Computed values

- Er<sub>2</sub>YbS<sub>4</sub> [Pnma, #62]: r²SCAN site moments without the 4f moments of Er (Yb) 0.07 μB